## Si3P2 (space group C2/m)
HSE06 results
theoretical energy band gap: 1.57 eV

## AgNaS (space group P4/nmm, no. 129), gap: G0W0, wavelength: 589, thickness: 500
an independent-particle absorption spectrum (r2SCAN, shifted to G0W0's gap) results
n at 589 nm: 2.51
birefringence at a wavelength of 589 nm: 0.179

## Li2Al2Te3Se (space group C2)
r2SCAN+rVV10 results
magnetic moment per atom: 0.00 μB per atom

## Mo₃CdS₄ (space group P1, no. 1)
r2SCAN results
heat of formation: -0.76 eV per atom